Relaxed structures from a DFT study of these cases:
- C on O's site with added H near the interface of amorphous Al2O3 on amorphous In3GaZn2O8
- C on O's site near the interface of amorphous Al2O3 on amorphous In3GaZn2O8

They can include metastable forms and reference structures, such as a clean host or a free molecule. Learned potentials proposed many of the starting structures, and made any amorphous part.

A periodic cell (Al52CGa10In30O157Zn20, charge +2), relaxed in r2SCAN:
270
Lattice="11 0 0 0 11 0 0 0 26.1985" pbc="T T T"
O 0.308 10.074 0.224
O 7.529 9.485 0.252
In 8.213 3.523 0.433
O 5.522 7.168 0.629
In 2.545 3.748 0.677
Zn 6.933 0.248 0.824
Zn 3.577 0.34 0.784
O 9.214 5.186 1.015
Ga 5.716 5.283 1.068
In 3.448 7.457 1.11
In 9.386 9.12 1.087
O 5.967 3.19 1.174
O 1.301 7.74 1.165
O 3.843 5.22 1.44
In 0.079 6.031 1.43
O 9.17 2.231 1.714
Zn 0.038 2.405 1.653
O 3.263 9.674 1.745
O 3.285 2.031 1.927
Zn 1.327 9.725 1.969
O 1.031 3.961 2.292
O 5.85 0.107 2.445
O 9.45 7.494 2.401
O 0.856 0.778 2.59
O 8.852 10.528 2.585
Zn 8.446 5.743 2.72
In 5.317 2.117 2.816
O 6.513 5.641 2.776
O 3.95 7.265 3.172
Zn 4.125 5.192 3.437
Ga 2.332 1.531 3.484
Zn 8.868 2.751 3.528
Ga 10.31 0.091 3.553
O 0.576 6.501 3.616
O 0.238 9.437 3.639
In 4.299 9.464 3.559
O 7.162 1.988 3.937
O 9.437 4.524 4.018
Ga 10.211 7.733 4.102
In 7.27 10.711 4.141
O 4.698 3.525 4.244
O 3.577 0.387 4.277
In 0.643 4.427 4.334
Zn 2.318 7.117 4.28
O 6.149 8.94 4.27
O 10.064 1.549 4.611
In 6.401 6.895 4.593
O 2.646 5.289 4.847
O 1.78 2.564 4.909
O 8.546 7.136 4.999
O 2.956 8.718 5.203
Zn 1.192 9.493 5.362
O 8.896 10.21 5.537
In 6.339 2.887 5.637
O 6.851 5.001 5.706
O 10.868 8.093 5.891
Zn 4.329 0.516 6.043
O 6.38 0.537 5.985
In 8.957 5.034 6.056
In 3.176 3.854 6.161
O 0.091 4.82 6.334
O 5.128 6.887 6.288
In 9.168 1.091 6.463
Zn 1.208 1.562 6.536
O 4.55 2.372 6.664
O 8.168 2.986 6.778
In 8.912 8.435 6.779
O 1.338 10.634 6.859
Zn 0.402 6.558 7.06
In 3.868 8.254 7.086
Zn 5.853 5.45 7.342
O 10.673 1.777 7.636
O 4.356 10.294 7.599
O 2.122 2.866 7.735
O 9.377 6.47 7.662
O 7.157 8.755 7.826
O 1.784 7.758 7.87
In 6.46 10.793 7.973
O 4.185 4.689 8.144
Ga 0.967 9.489 8.214
O 8.341 0.605 8.376
In 3.977 2.548 8.739
O 10.195 9.244 8.791
In 7.772 2.804 8.87
O 5.93 1.729 9.018
O 6.854 4.853 8.953
In 0.413 3.01 9.089
Zn 8.711 5.586 9.248
O 4.374 8.019 9.205
O 9.504 3.852 9.711
In 6.566 8.001 9.65
Zn 2.257 7.511 9.808
O 1.856 9.627 9.848
In 3.991 10.121 9.787
O 3.257 1.055 9.98
In 9.352 0.172 10.101
In 4.78 5.196 10.093
O 6.21 10.061 10.117
Ga 10.131 8.103 10.299
O 1.807 3.772 10.435
O 8.499 7.223 10.373
O 10.947 1.38 10.491
O 0.49 6.956 10.611
Zn 1.569 0.386 10.723
O 7.974 1.745 10.889
O 4.55 3.273 10.876
Zn 5.973 1.908 11.023
O 3.16 6.329 11.082
O 5.995 6.536 11.114
O 9.826 9.584 11.481
Ga 2.865 2.821 11.681
In 1.316 5.371 11.842
In 9.314 3 11.871
O 3.992 9.649 11.924
Zn 6.114 10.314 12.038
Zn 7.873 6.462 12.118
In 4.476 7.556 12.184
O 2.185 1.226 12.419
O 7.944 4.585 12.525
O 10.899 3.99 12.588
O 5.544 1.039 12.738
O 6.354 8.552 12.734
O 2.749 4.145 12.967
O 9.861 1.206 13.195
Ga 9.701 9.207 13.249
Ga 0.692 1.118 13.491
O 8.78 7.641 13.5
O 0.765 5.967 13.875
In 4.148 9.953 13.981
O 3.736 7.835 14.052
O 0.639 9.041 14.063
Ga 5.973 2.034 14.216
O 5.725 3.868 14.17
Al 7.596 4.268 14.224
Zn 3.92 4.432 14.338
Al 0.131 4.273 14.357
O 7.745 2.467 14.504
C 1.021 10.244 14.458
O 0.825 2.564 14.63
In 7.106 8.391 14.651
O 6.09 10.289 14.812
O 9.414 4.535 14.925
O 9.332 9.991 14.892
Al 0.74 7.254 14.993
In 9.172 1.162 15.221
O 7.275 5.778 15.306
O 4.053 5.781 15.837
O 5.262 1.55 15.919
Al 9.005 5.947 15.913
O 10.19 7.317 15.873
Al 3.713 7.666 15.874
O 3.339 9.546 15.855
O 5.627 7.674 16.046
O 1.993 7.029 16.143
O 3.053 3.491 16.225
O 0.751 4.463 16.242
Al 6.124 0.043 16.398
Al 1.249 2.647 16.367
Al 5.77 5.853 16.387
Al 9.699 8.993 16.38
Al 1.868 10.402 16.357
Al 2.385 5.221 16.547
O 10.357 2.134 16.733
O 8.039 8.491 16.678
O 7.814 0.421 16.792
O 1.996 1.093 16.791
Al 4.545 2.854 16.941
O 0.25 9.702 16.983
O 5.714 4.192 17.192
Al 9.545 3.488 17.466
O 8.842 5.124 17.481
O 5.511 9.834 17.515
Al 6.525 8.263 17.578
O 7.904 2.874 17.911
O 3.828 7.739 17.883
O 6.607 6.381 18.009
Al 7.189 4.505 18.162
O 2.545 10.237 18.212
O 2.402 5.312 18.328
Al 7.853 1.202 18.386
O 4.17 2.022 18.43
Al 4.054 9.394 18.379
Al 2.488 1.156 18.677
O 1.382 2.674 18.651
Al 0.792 9.639 18.732
Al 2.655 6.946 18.935
O 6.412 0.606 19.184
O 10.158 3.519 19.159
O 1.282 7.999 19.157
Al 1.164 4.39 19.263
O 6.806 8.531 19.32
O 10.122 9.127 19.326
O 9.298 0.895 19.36
O 0.791 0.284 19.508
Al 10.856 1.876 19.489
O 0.037 5.742 19.485
Al 7.19 6.807 19.758
O 7.485 4.772 19.907
Al 10.639 7.452 19.935
Al 5.022 1.573 19.982
Al 9.411 5.049 19.998
O 8.916 6.816 20.028
O 4.471 9.373 20.159
Al 6.316 10.003 20.335
Al 9.41 10.382 20.301
O 3.287 0.92 20.381
O 3.386 6.756 20.528
O 1.876 4.302 20.94
O 5.883 6.404 20.904
O 5.869 2.859 20.975
O 7.907 10.264 21.105
O 0.436 1.97 21.215
Al 4.772 7.785 21.305
O 5.494 0.397 21.393
Al 6.082 4.652 21.373
Al 0.923 0.25 21.476
O 2.019 9.851 21.52
Al 3.735 10.523 21.487
O 0.102 7.456 21.647
O 9.821 4.64 21.659
Al 2.929 5.535 21.708
O 10.375 10.471 21.74
O 6.11 8.816 21.975
Al 1.34 3.104 22.143
O 4.334 4.595 22.248
Al 6.464 1.69 22.329
Al 1.646 8.193 22.41
Al 0.06 5.785 22.574
O 3.558 8.269 22.581
O 8.127 2.309 22.705
Al 7.489 9.597 22.691
O 1.831 6.325 22.826
O 7.142 4.874 22.856
O 2.74 2.433 23.027
Al 8.777 4.114 23.006
O 3.922 10.914 23.302
O 0.98 0.487 23.401
O 0.603 4.069 23.366
Al 10.391 10.027 23.435
O 8.928 8.919 23.472
O 6.956 0.102 23.572
Al 4.109 3.419 23.556
O 5.546 2.402 23.707
O 9.745 5.901 23.782
Al 2.61 0.876 23.899
O 0.702 8.859 23.867
O 4.939 6.44 24.082
Al 4.081 7.912 24.221
Al 8.521 1.545 24.286
Al 6.49 5.775 24.262
Al 9.178 7.398 24.437
Al 5.351 10.806 24.368
O 9.799 0.341 24.575
O 9.308 3.361 24.62
O 5.325 9.1 24.824
O 7.484 7.136 24.853
Al 0.035 3.848 25.004
O 3.966 3.388 25.331
O 2.754 8.049 25.35
Al 0.486 0.611 25.391
O 2.3 0.594 25.564
Al 5.644 2.583 25.62
O 6.542 4.616 25.598
Al 0.967 8.422 25.636
O 7.42 1.79 25.668
O 5.14 0.767 25.847
O 10.216 7.782 25.797
Al 6.489 8.229 25.85
O 0.429 2.331 25.885
O 0.987 4.959 25.99

A periodic cell (Al52CGa10In30O157Zn20, charge +2), relaxed in r2SCAN:
270
Lattice="11 0 0 0 11 0 0 0 26.1985" pbc="T T T"
O 0.333 10.05 0.224
O 7.536 9.466 0.269
In 8.221 3.524 0.447
O 5.512 7.136 0.601
In 2.554 3.741 0.67
Zn 6.969 0.244 0.848
Zn 3.596 0.343 0.807
O 9.216 5.197 1.003
Ga 5.717 5.26 1.068
In 3.456 7.448 1.117
In 9.401 9.111 1.095
O 5.98 3.195 1.183
O 1.315 7.718 1.165
O 3.844 5.213 1.442
In 0.095 6.009 1.441
Zn 0.052 2.41 1.649
O 9.185 2.241 1.727
O 3.274 9.665 1.745
O 3.292 2.044 1.929
Zn 1.34 9.72 1.972
O 1.03 3.98 2.288
O 5.856 0.113 2.449
O 9.461 7.491 2.407
O 0.867 0.784 2.581
O 8.856 10.54 2.569
Zn 8.457 5.747 2.717
In 5.322 2.119 2.823
O 6.527 5.645 2.76
O 3.971 7.264 3.176
Zn 4.124 5.192 3.436
Ga 10.317 0.098 3.54
Ga 2.335 1.544 3.483
Zn 8.881 2.764 3.542
O 0.59 6.516 3.626
O 0.242 9.443 3.632
In 4.309 9.476 3.563
O 7.174 1.996 3.936
O 9.452 4.539 4.019
Ga 10.217 7.74 4.108
In 7.274 10.724 4.145
O 4.709 3.534 4.238
O 6.164 8.948 4.248
O 3.589 0.407 4.267
In 0.654 4.445 4.343
Zn 2.336 7.131 4.288
O 10.083 1.552 4.606
In 6.399 6.903 4.567
O 2.656 5.301 4.844
O 1.784 2.586 4.901
O 8.544 7.149 4.997
O 2.968 8.738 5.197
Zn 1.193 9.493 5.365
O 8.897 10.217 5.525
In 6.346 2.903 5.633
O 6.857 5.018 5.687
O 10.857 8.116 5.894
Zn 4.329 0.546 6.038
O 6.374 0.54 5.982
In 8.964 5.059 6.056
In 3.185 3.88 6.169
O 0.102 4.856 6.343
O 5.149 6.94 6.275
In 9.181 1.097 6.452
Zn 1.211 1.577 6.519
O 4.558 2.395 6.66
O 8.191 3.001 6.742
In 8.886 8.45 6.773
O 1.349 10.657 6.839
Zn 0.405 6.601 7.077
In 3.89 8.302 7.09
Zn 5.864 5.493 7.315
O 4.335 10.352 7.613
O 10.688 1.744 7.652
O 2.127 2.866 7.719
O 9.38 6.505 7.662
O 1.787 7.835 7.867
O 7.18 8.793 7.895
In 6.448 10.818 7.988
O 4.183 4.722 8.094
Ga 0.974 9.563 8.232
O 8.337 0.627 8.347
In 3.977 2.579 8.739
In 7.781 2.812 8.831
O 10.2 9.306 8.825
O 6.857 4.863 8.913
O 5.935 1.76 8.989
In 0.42 3.019 9.079
Zn 8.696 5.608 9.236
O 4.397 8.079 9.192
O 9.491 3.855 9.637
Zn 2.317 7.621 9.791
In 6.586 8.107 9.758
In 3.986 10.19 9.807
O 1.846 9.733 9.87
In 9.376 0.146 10.049
In 4.82 5.244 10.029
O 3.255 1.138 10.068
O 6.18 10.157 10.171
Ga 10.141 8.127 10.31
O 1.871 3.787 10.365
O 8.525 7.223 10.393
O 10.913 1.418 10.521
O 0.547 7.035 10.574
O 4.62 3.332 10.823
Zn 1.557 0.467 10.855
O 8.002 1.694 10.864
Zn 6.014 1.916 10.99
O 3.212 6.391 11.016
O 6.026 6.53 11.108
O 9.793 9.575 11.52
Ga 2.955 2.866 11.628
In 1.402 5.428 11.706
In 9.338 2.931 11.802
O 3.996 9.593 11.89
Zn 7.888 6.417 12.115
In 4.518 7.551 12.204
Zn 5.946 10.352 12.187
O 10.818 4.173 12.295
O 2.217 1.388 12.498
O 7.947 4.538 12.526
O 6.426 8.55 12.625
O 5.538 1.155 12.705
O 2.822 4.264 12.854
Ga 9.633 9.129 13.268
O 10.057 1.43 13.365
O 8.707 7.577 13.584
Ga 0.883 1.321 13.763
O 0.729 6.004 13.789
C 1.303 10.077 13.755
O 0.674 8.949 13.936
Al 10.949 4.415 14.005
In 3.598 9.917 13.957
O 3.7 7.703 14.076
Ga 5.875 2.093 14.222
O 5.675 3.928 14.188
Al 7.549 4.267 14.218
Zn 3.914 4.637 14.248
O 7.669 2.481 14.525
O 0.868 3.069 14.627
In 6.92 8.377 14.606
O 5.757 10.214 14.737
O 9.434 4.627 14.901
O 9.34 10.024 14.853
Al 0.77 7.227 14.96
In 9.116 1.185 15.221
O 7.238 5.74 15.33
O 1.649 0.922 15.692
O 10.223 7.361 15.845
O 5.187 1.56 15.938
O 4.031 5.666 15.933
Al 8.961 6.029 15.897
Al 3.646 7.553 15.921
O 3.036 9.297 15.961
O 5.559 7.607 16.071
O 1.931 6.8 16.153
Al 6.02 0.007 16.293
Al 1.176 2.606 16.335
Al 9.66 9.012 16.307
O 2.938 3.376 16.392
Al 5.762 5.782 16.437
Al 1.837 10.414 16.482
O 8.001 8.453 16.6
O 7.72 0.385 16.715
O 10.375 2.075 16.67
Al 2.353 5.096 16.702
Al 4.511 2.826 17.029
O 0.624 4.295 17.042
O 0.23 9.736 16.991
O 5.737 4.116 17.252
Al 9.803 3.597 17.396
O 8.884 5.153 17.458
O 5.471 9.82 17.469
Al 6.498 8.24 17.555
O 8.079 2.86 17.843
O 3.766 7.757 17.918
O 6.616 6.353 17.999
Al 7.286 4.428 18.124
O 2.623 10.58 18.119
Al 7.875 1.192 18.308
Al 4.004 9.436 18.337
O 2.509 5.289 18.448
O 4.168 1.992 18.552
O 1.398 2.392 18.581
Al 0.643 9.615 18.762
Al 1.059 4.347 19.048
Al 2.642 6.946 18.989
Al 2.577 1.165 19.058
O 6.458 0.6 19.182
O 10.261 3.481 19.186
O 1.29 8.053 19.162
O 9.312 0.829 19.316
O 6.795 8.509 19.291
O 10.04 9.08 19.343
Al 10.857 1.794 19.507
O 0.022 5.761 19.454
O 0.783 0.159 19.631
Al 7.182 6.771 19.729
O 7.518 4.713 19.878
Al 9.42 5.021 20.003
Al 10.599 7.422 19.96
Al 5.114 1.53 20.057
O 8.892 6.785 20.074
O 4.443 9.393 20.126
Al 6.316 9.97 20.317
Al 9.393 10.364 20.34
O 3.335 0.919 20.614
O 3.373 6.769 20.572
O 1.825 4.24 20.848
O 5.882 6.352 20.872
O 5.933 2.815 21.019
O 7.895 10.22 21.119
O 0.439 1.905 21.231
Al 4.778 7.725 21.319
O 5.55 0.339 21.42
Al 6.101 4.612 21.362
Al 0.899 0.192 21.58
Al 2.898 5.451 21.634
O 2.011 9.815 21.58
Al 3.758 10.411 21.595
O 9.827 4.615 21.66
O 0.101 7.434 21.655
O 10.338 10.431 21.801
O 6.103 8.769 21.95
Al 1.334 3.088 22.109
O 4.326 4.548 22.199
Al 6.503 1.638 22.38
Al 1.651 8.158 22.42
Al 0.069 5.754 22.569
O 3.588 8.32 22.584
O 8.161 2.275 22.734
Al 7.461 9.56 22.701
O 7.154 4.851 22.848
O 1.851 6.286 22.788
O 2.728 2.44 23.039
Al 8.79 4.096 23.013
O 0.607 4.048 23.349
O 1 0.47 23.449
O 3.946 10.915 23.36
Al 4.117 3.406 23.544
O 8.889 8.867 23.499
Al 10.343 9.955 23.487
O 6.956 0.067 23.592
O 5.557 2.387 23.718
O 9.755 5.868 23.786
Al 2.633 0.897 23.926
O 0.688 8.814 23.878
O 4.953 6.433 24.005
Al 4.101 7.902 24.221
Al 8.572 1.552 24.325
Al 6.489 5.749 24.25
Al 5.37 10.795 24.42
Al 9.175 7.349 24.463
O 9.806 0.304 24.605
O 9.325 3.348 24.632
O 5.35 9.078 24.832
O 7.486 7.088 24.88
Al 0.055 3.833 24.996
O 3.975 3.385 25.323
O 2.767 8.024 25.341
Al 0.511 0.589 25.392
O 2.322 0.606 25.591
Al 5.661 2.591 25.622
O 6.529 4.581 25.578
Al 0.978 8.394 25.644
O 7.442 1.782 25.684
O 10.219 7.765 25.807
O 5.164 0.77 25.88
O 0.433 2.314 25.881
Al 6.506 8.205 25.864
O 0.999 4.949 25.979

A periodic cell (Al52CGa10In30O157Zn20, charge +2), relaxed in r2SCAN:
270
Lattice="11 0 0 0 11 0 0 0 26.1985" pbc="T T T"
O 7.547 9.496 0.249
O 0.311 10.088 0.223
In 8.226 3.522 0.43
O 5.538 7.182 0.619
In 2.558 3.766 0.662
Zn 6.929 0.251 0.815
Zn 3.573 0.356 0.769
O 9.233 5.186 0.995
Ga 5.731 5.296 1.054
In 3.466 7.474 1.104
In 9.402 9.136 1.084
O 5.981 3.196 1.166
O 1.321 7.759 1.155
O 3.858 5.235 1.43
In 0.092 6.053 1.397
Zn 0.051 2.426 1.639
O 9.185 2.233 1.723
O 3.273 9.693 1.738
O 3.292 2.041 1.919
Zn 1.34 9.734 1.962
O 1.053 3.973 2.271
O 5.863 0.106 2.444
O 9.47 7.5 2.381
O 0.87 0.806 2.595
O 8.87 10.527 2.611
Zn 8.465 5.748 2.696
In 5.327 2.115 2.798
O 6.532 5.653 2.759
O 3.974 7.284 3.164
Zn 4.148 5.2 3.426
Ga 10.336 0.115 3.549
Ga 2.354 1.549 3.489
Zn 8.889 2.73 3.547
In 4.322 9.486 3.548
O 0.6 6.513 3.588
O 0.251 9.453 3.626
O 7.17 1.978 3.932
O 9.458 4.519 3.988
Ga 10.228 7.739 4.087
O 4.706 3.523 4.221
In 7.295 10.727 4.165
O 3.602 0.405 4.28
In 0.664 4.448 4.305
Zn 2.341 7.136 4.272
O 6.168 8.968 4.269
In 6.428 6.922 4.561
O 10.064 1.528 4.661
O 2.666 5.302 4.824
O 1.78 2.572 4.92
O 8.563 7.149 4.975
O 2.984 8.733 5.205
Zn 1.215 9.502 5.337
In 6.333 2.89 5.613
O 8.884 10.209 5.608
O 6.858 4.997 5.67
O 10.907 8.082 5.858
Zn 4.357 0.512 6.05
O 6.408 0.558 6.03
In 8.97 5.031 6.007
In 3.151 3.874 6.16
O 0.118 4.809 6.313
O 5.161 6.934 6.253
In 9.182 1.063 6.537
Zn 1.197 1.576 6.549
O 4.529 2.385 6.641
O 8.187 2.979 6.742
In 8.944 8.431 6.813
O 1.338 10.642 6.841
Zn 0.419 6.556 7.031
In 3.888 8.265 7.098
Zn 5.836 5.474 7.277
O 9.362 6.439 7.586
O 4.363 10.324 7.631
O 10.69 1.764 7.708
O 2.101 2.888 7.774
O 1.824 7.718 7.875
O 7.181 8.778 7.893
In 6.493 10.794 8.022
O 4.147 4.717 8.057
Ga 0.962 9.44 8.153
O 8.349 0.689 8.511
O 10.239 9.018 8.621
In 3.969 2.549 8.706
In 7.695 2.856 8.791
O 6.803 4.839 8.889
O 5.892 1.723 8.998
In 0.381 3.062 9.106
Zn 8.565 5.716 9.15
O 4.371 8.024 9.197
O 9.475 4.009 9.639
In 6.55 8.106 9.745
Zn 2.201 7.529 9.846
O 1.842 9.656 9.803
In 4.001 10.144 9.799
In 4.698 5.28 9.988
O 3.223 1.122 10.073
O 6.177 10.146 10.236
Ga 10.087 8.148 10.28
In 9.14 0.433 10.407
O 8.471 7.217 10.393
Zn 1.487 0.368 10.64
O 1.664 3.792 10.555
O 10.913 1.487 10.665
O 4.494 3.344 10.777
O 0.463 7.019 10.763
O 7.868 2.098 10.918
Zn 5.868 1.883 10.98
O 5.964 6.505 11.037
O 3.123 6.325 11.092
O 9.56 9.641 11.278
Ga 2.886 2.741 11.614
In 8.975 3.66 11.666
In 1.379 5.375 11.95
O 4.028 9.546 11.863
Zn 7.862 6.899 12.285
In 4.536 7.457 12.254
O 2.005 1.218 12.424
Zn 5.906 10.245 12.384
O 5.484 1.105 12.667
O 10.695 3.55 12.738
O 6.385 8.378 12.751
Ga 0.281 1.746 12.864
O 8.026 5.008 12.853
O 2.719 4.003 12.997
O 9.789 0.666 13.124
Ga 9.788 9.72 13.187
O 8.891 8.062 13.529
C 0.718 9.291 13.482
In 2.868 9.837 13.529
O 0.543 5.636 13.895
O 3.487 7.694 13.936
Ga 6.123 1.862 14.198
O 5.804 3.734 14.197
O 0.8 8.269 14.163
Zn 3.984 4.255 14.328
O 7.908 2.418 14.421
Al 7.567 4.229 14.396
Al 10.973 4.058 14.538
O 0.483 2.305 14.722
In 7.205 8.561 14.672
O 6.487 10.513 14.651
Al 0.66 6.818 15.14
O 9.618 10.035 15.133
In 9.316 1.093 15.304
O 9.376 4.365 15.402
O 7.275 5.696 15.462
O 3.162 9.489 15.636
Al 3.68 7.63 15.738
O 4.102 5.717 15.77
O 5.365 1.532 15.928
O 5.638 7.68 15.963
O 10.214 7.145 16.07
O 3.109 3.388 16.176
O 0.817 4.339 16.249
Al 8.885 5.984 16.196
O 2.026 6.822 16.157
Al 6.227 0.026 16.309
Al 1.208 2.52 16.434
Al 5.744 5.859 16.431
Al 9.839 8.9 16.445
Al 2.493 5.087 16.563
Al 2.015 10.326 16.593
O 8.129 8.352 16.697
O 7.87 0.401 16.848
O 2.046 1.022 16.792
Al 4.599 2.786 16.937
O 10.393 2.05 16.962
O 0.446 9.58 17.015
O 5.674 4.185 17.261
Al 9.529 3.533 17.383
O 5.536 9.812 17.392
Al 6.554 8.245 17.532
O 8.815 5.17 17.756
O 3.831 7.735 17.831
O 7.903 2.88 17.901
O 6.556 6.398 18.032
Al 7.136 4.467 18.24
O 2.442 5.252 18.337
O 2.685 10.219 18.279
Al 7.862 1.202 18.403
O 4.201 1.985 18.441
Al 4.178 9.341 18.408
O 1.44 2.655 18.599
Al 2.539 1.156 18.725
Al 0.85 9.598 18.795
Al 2.683 6.91 18.903
O 10.222 3.542 19.108
O 6.425 0.581 19.206
Al 1.137 4.367 19.24
O 1.328 7.973 19.204
O 6.792 8.557 19.286
O 10.15 9.125 19.297
O 9.301 0.894 19.386
Al 10.86 1.862 19.362
O 0.838 0.277 19.451
O 0.053 5.765 19.458
Al 7.18 6.834 19.767
Al 9.404 5.064 19.905
Al 10.642 7.445 19.938
Al 5.044 1.558 20.002
O 7.442 4.766 19.959
O 8.907 6.838 20.018
O 4.509 9.366 20.18
Al 9.422 10.374 20.29
O 3.302 0.929 20.424
Al 6.342 10.005 20.359
O 3.421 6.748 20.505
O 1.871 4.296 20.913
O 5.901 6.424 20.931
O 5.874 2.852 20.984
O 0.455 1.97 21.132
O 7.935 10.235 21.116
Al 4.785 7.781 21.326
Al 0.942 0.267 21.441
O 5.512 0.388 21.414
Al 6.096 4.658 21.376
O 2.023 9.849 21.487
Al 3.747 10.509 21.503
O 9.806 4.669 21.602
O 0.086 7.474 21.649
Al 2.933 5.524 21.669
O 10.407 10.462 21.711
O 6.128 8.815 21.994
Al 1.33 3.094 22.106
O 4.341 4.6 22.236
Al 6.478 1.694 22.334
Al 1.647 8.192 22.393
Al 0.053 5.783 22.53
O 3.561 8.287 22.576
O 8.141 2.311 22.692
Al 7.509 9.595 22.709
O 1.832 6.323 22.781
O 7.15 4.871 22.861
O 2.736 2.45 23.018
Al 8.793 4.124 22.972
O 0.579 4.058 23.325
O 3.922 10.92 23.308
O 0.987 0.505 23.363
Al 10.419 10.043 23.413
Al 4.113 3.424 23.543
O 8.959 8.93 23.477
O 6.973 0.107 23.578
O 5.55 2.402 23.706
O 9.758 5.899 23.764
Al 2.608 0.894 23.883
O 0.727 8.876 23.859
O 4.96 6.462 24.065
Al 4.097 7.928 24.215
Al 8.537 1.562 24.278
Al 6.507 5.786 24.256
Al 9.203 7.4 24.427
Al 5.36 10.821 24.364
O 9.817 0.355 24.558
O 9.308 3.37 24.605
O 7.506 7.147 24.845
O 5.34 9.115 24.823
Al 0.036 3.864 24.977
O 3.975 3.399 25.32
O 2.771 8.058 25.343
Al 0.484 0.626 25.388
O 2.294 0.605 25.548
Al 5.655 2.595 25.612
O 6.551 4.628 25.595
Al 0.985 8.436 25.625
O 7.432 1.796 25.663
O 5.146 0.778 25.846
O 10.241 7.781 25.791
Al 6.508 8.239 25.84
O 0.428 2.348 25.871
O 1 4.97 25.962
